Within HSEsol, Cs2SnCl2At2 (I4/mmm) is found to have a calculated band gap of 2.03 eV.
A nanosheet of Ge₂ZrF₈ (C2/m, no. 12) (thickness 1 layer) was studied in rVV10 (remark: doubtful), where its hole mass (harmonic mean over directions) equals 1.635 m_e.
Within SevenNet-l3i5 (machine-learned potential), the (100) surface of MnCoZn2 (I4/mmm) (5.5 Å film) is found to have a surface energy of 1.55 J/m2.
Al₄Sc₄GaYN₁₀ (C2, no. 5) was studied in r2SCAN, where its mean distance from Y to its 6 nearest neighbours equals 2.299 Å and its mean distance from Ga to its 6 nearest neighbours equals 2.175 Å.
A neutral N interstitial in CaPt3B (P-6m2) (30-atom cell) was studied in r2SCAN, where its density of states within about 0.4 eV of the Fermi level equals 0.287 states/eV per atom.
Within PBEsol, a neutral Ca vacancy in Rh₃RuCa₂Si₄ (P4̄m2, no. 115) (30-atom simulation cell) is found to have a density of states within about 0.4 eV of the Fermi level of 0.414 states/eV per atom.
Fe2Pd8Ag (C2/m) was studied in EAM (force field), where its bulk modulus equals 185 GPa.
Within r2SCAN-L, substitutional Nb on the Zr site in Al₆MoZr (P4/mmm, no. 123) (1 out of 4) is found to have a density of states within about 0.4 eV of the Fermi level of 0.353 states/eV per atom.